DFT results

crystal; symmetry; case; theory; remark; result
GeSi3; P3m1; +2.4% biaxial strain in the (0001) plane, other dimensions held; DFT (PBEsol); -; "total energy per atom referenced to zero strain 15.90 meV per atom; direction-averaged in-plane stress σip (positive for tension) 4.876 GPa"
tetragonal NaLaTi2O6; P4/mmm; +5.4% shear strain between [100] and [001]; SevenNet-l3i5 (machine-learned potential); -; "total energy per atom referenced to zero strain 8.336 meV per atom; shear stress σs 4.125 GPa"
rhombohedral HgPbO3; R32; +2% biaxial strain in the (0001) plane, other dimensions held; PET-OMAD-S (machine-learned potential); -; "total energy per atom referenced to zero strain 10.61 meV per atom; direction-averaged in-plane stress σip (positive for tension) 5.589 GPa"
wurtz-stannite Li2CdSnS4; -; +3% biaxial strain in the (010) plane; SevenNet-0 (machine-learned potential); -; "total energy per atom referenced to zero strain 8.168 meV per atom; direction-averaged in-plane stress σip (positive for tension) 1.833 GPa"
4H-SiC; -; +2.4% biaxial strain in the (0001) plane, other dimensions held; PET-MAD-S 1.6 (machine-learned potential); -; "total energy per atom referenced to zero strain 20.06 meV per atom; direction-averaged in-plane stress σip (positive for tension) 12.36 GPa"
2H-SnS2; P-3m1; +1% uniaxial strain along [1-100]; PBEsol+D3; -; "total energy per atom referenced to zero strain 0.791 meV per atom; uniaxial stress σ (positive in tension) 1.151 GPa"
tetragonal AgPb3; I4/mmm; +1.5% biaxial strain in the (100) plane; EAM (force field); -; "total energy per atom referenced to zero strain 0.621 meV per atom; direction-averaged in-plane stress σip (positive for tension) 0.228 GPa"
monoclinic TaNbO5; Pm; +1.6% biaxial strain in the (001) plane; r2SCAN meta-GGA; -; "total energy per atom referenced to zero strain 10.58 meV per atom; direction-averaged in-plane stress σip (positive for tension) 7.584 GPa"
hexagonal La2O2S; -; +2.4% biaxial strain in the (11-20) plane, other dimensions held; PET-OMat-S (machine-learned potential); -; "total energy per atom referenced to zero strain 15.03 meV per atom; direction-averaged in-plane stress σip (positive for tension) 4.788 GPa"
monoclinic Cd3SeTe2; C2; +1.5% biaxial strain in the (001) plane; PET-OMAD-S (machine-learned potential); -; "total energy per atom referenced to zero strain 2.197 meV per atom; direction-averaged in-plane stress σip (positive for tension) 0.796 GPa"
tetragonal V2CN; P4/mmm; -2.4% biaxial strain in the (110) plane; PET-OMat-S (machine-learned potential); -; "total energy per atom referenced to zero strain 23.53 meV per atom; direction-averaged in-plane stress σip (positive for tension) -18.79 GPa"
orthorhombic WMoO6; Pmma; -1% biaxial strain in the (100) plane; DFT (PBE); -; "total energy per atom referenced to zero strain 3.654 meV per atom; direction-averaged in-plane stress σip (positive for tension) -3.758 GPa"
VNiCu; Imm2; +1.5% uniaxial strain along [001]; vdW-DF-cx; doubtful: it includes the strain energy of another functional's geometry; total energy per atom referenced to zero strain 1.885 meV per atom
rhombohedral AgLiTaNbO6; R3; -2% uniaxial strain along [0001]; DFT (PBE); -; "total energy per atom referenced to zero strain 2.596 meV per atom; uniaxial stress σ (positive in tension) -3.247 GPa"
TaNbP2; Imm2; +2% biaxial strain in the (001) plane; rev-vdW-DF2; -; "total energy per atom referenced to zero strain 15.05 meV per atom; direction-averaged in-plane stress σip (positive for tension) 7.384 GPa"
tetragonal MgSnSeTe; P4/mmm; +0.75% uniaxial strain along [110]; DFT-LDA; -; "total energy per atom referenced to zero strain 0.404 meV per atom; uniaxial stress σ (positive in tension) 0.744 GPa"
tetragonal LiBGeO4; I-4; -2.4% biaxial strain in the (001) plane; SevenNet-0 (machine-learned potential); -; "total energy per atom referenced to zero strain 4.525 meV per atom; direction-averaged in-plane stress σip (positive for tension) -2.888 GPa"
monoclinic MgZnO2; Cm; -2.4% uniaxial strain along [010]; SevenNet-0 (machine-learned potential); -; "total energy per atom referenced to zero strain 2.748 meV per atom; uniaxial stress σ (positive in tension) -3.009 GPa"
hexagonal NiAl7; P-6m2; +0.75% biaxial strain in the (0001) plane; PET-OMat-S (machine-learned potential); -; "total energy per atom referenced to zero strain 0.770 meV per atom; direction-averaged in-plane stress σip (positive for tension) 1.032 GPa"
trigonal CdZnO2; P3m1; -1% biaxial strain in the (0001) plane; DFT (PBEsol); -; "total energy per atom referenced to zero strain 1.377 meV per atom; direction-averaged in-plane stress σip (positive for tension) -1.443 GPa"
orthorhombic Pb4S3Se; Cmmm; +3% biaxial strain in the (001) plane, other dimensions held; PET-OMat-S (machine-learned potential); -; "total energy per atom referenced to zero strain 17.01 meV per atom; direction-averaged in-plane stress σip (positive for tension) 3.041 GPa"
TiSnO4; Pnc2; -2.4% uniaxial strain along [010]; DFT (PBE); -; "total energy per atom referenced to zero strain 3.464 meV per atom; uniaxial stress σ (positive in tension) -3.771 GPa"
tetragonal Ba2Mn2Sb3Bi; I4mm; +3% biaxial strain in the (001) plane; PET-OMat-S (machine-learned potential); -; "total energy per atom referenced to zero strain 7.454 meV per atom; direction-averaged in-plane stress σip (positive for tension) 1.303 GPa"
trigonal SnSi3C4; P3m1; -3% biaxial strain in the (0001) plane; LAK; -; "total energy per atom referenced to zero strain 35.91 meV per atom; direction-averaged in-plane stress σip (positive for tension) -16.94 GPa"